Q: What does DFT (PBE) give for Se (Pm-3m)?
A: The density of states within about 0.4 eV of the Fermi energy is 0.511 states/eV per atom.

Task: estimate the DFT (PBE) result for a substitutional carbon impurity at the nitrogen site in ordered Hf0.5Zr0.5N (P-6m2) (25% C doping).
Answer: density of states within about 0.4 eV of the Fermi energy 0.263 states/eV per atom